First-principles data

1. GeSiO4 in P21: BLYP hole effective mass (harmonic mean over directions) 2.916 m0
2. ordered W0.5Mo0.5Se0.75S0.25Te, sheet: PBEsol (remark: doubtful) hole effective mass (harmonic mean over directions) 5.478 m0
3. K5Sr2As3 in I4/mmm, #139: PBE+D3(BJ) hole effective mass (harmonic mean over directions) 0.502 m0
4. ordered Sn0.5Ge0.25Si0.25O2 in C2/m, #12: RPBE hole effective mass (harmonic mean over directions) 1.491 m0
5. SrCa2AsBr3 in P4/mmm, #123: WC hole effective mass (harmonic mean over directions) 0.324 m0
6. Se2S in C2, #5: r2SCAN+D3(BJ) (remark: doubtful: it relaxed to a cell whose proportions differ from the given one's by over 8%) hole effective mass (harmonic mean over directions) 0.494 m0, enthalpy of mixing ΔH_mix with respect to pure P3221 selenium and P3221 sulfur 25.00 meV per atom
7. ordered Ge0.5Sn1.5SiN4 in Pm, #6: PBEsol (remark: doubtful) hole effective mass (harmonic mean over directions) 8.486 m0
8. ordered MgSn0.25Ge0.25Si0.5N2 in P1, #1: PBE hole effective mass (harmonic mean over directions) 1.661 m0
9. CuTe2Cl in P21/c, #14, sheet, 2-layer: PBE+D3(BJ) hole effective mass (harmonic mean over directions) 1.432 m0
10. Hf3ZrO8 in P1: r²SCAN (remark: doubtful) hole effective mass (harmonic mean over directions) 2.529 m0
11. KBiO3 (potassium bismuthate) in R-3, #148: PBE (remark: doubtful) hole effective mass (harmonic mean over directions) 4.610 m0
12. ScGe2SbS5 in P3m1, #156, sheet, layer count 1: r²SCAN hole effective mass (harmonic mean over directions) 0.441 m0
13. ordered MgSi0.5Ge0.5O3 in Cm, #8: revPBE (remark: doubtful) hole effective mass (harmonic mean over directions) 2.671 m0
14. ordered AlTa0.5Nb0.5O4 in Cmmm, #65: mBJ hole effective mass (harmonic mean over directions) 1.879 m0
15. Y3ScAl2N6 in C2, #5: PBE hole effective mass (harmonic mean over directions) 0.430 m0, maximum zone-centre phonon frequency ω_max of the modelled cell 626.8 cm⁻¹
16. MgSn2Ge3O6 in Pmm2, #25: r²SCAN hole effective mass (harmonic mean over directions) 0.779 m0
17. BiSb5Se3Te6 in Cm, #8, sheet, layer count 1: LDA hole effective mass (harmonic mean over directions) 0.222 m0
18. Li4SeSO8 in P-1, #2: PBE (remark: doubtful) hole effective mass (harmonic mean over directions) 8.486 m0
19. ordered Cs0.5Rb1.5PdBiAs in Amm2, #38: PBE hole effective mass (harmonic mean over directions) 0.718 m0, enthalpy of mixing ΔH_mix from the Amm2 end members Cs2PdBiAs and Rb2PdBiAs -5.092 meV per atom
20. K2NaSb in P63mc, #186: r²SCAN hole effective mass (harmonic mean over directions) 1.086 m0
21. ordered H2Mg0.5Zn0.5O2 in C2/m, #12: PBE+D4 (remark: doubtful) hole effective mass (harmonic mean over directions) 1.335 m0
22. ordered In0.5AlGa0.5O3 in R3, #146: LDA (remark: doubtful) hole effective mass (harmonic mean over directions) 1.889 m0
23. ordered BiSbS0.5Te0.5Se2 in Pm, #6: PBE+D3(BJ) (remark: doubtful: the gap is so narrow that the bands may be inverted) hole effective mass (harmonic mean over directions) 0.158 m0
24. SrPbS2O8 in Pmc21, #26: PBE hole effective mass (harmonic mean over directions) 1.843 m0